Simulation summary

orthorhombic Pca2₁ HfO2, epitaxial constraint: polar phase (011), biaxial strain -1%, orientation chosen by lowest energy for this phase; r²SCAN+rVV10; effective coordination number around Hf 6.8; average bond length l_av of Hf 2.126 angstrom; effective coordination number around O 3.4; average bond length l_av of O 2.124 angstrom